Computed values

Q: What does DD-PBE0 on r²SCAN+rVV10 geometries give for perovskite CaTiO₃ with 1 Ti replaced by Hf in a supercell of 8 formula units (stress-free, space group P1) (remark: not checked against measurements)?
A: The theoretical energy gap is 4.1 eV.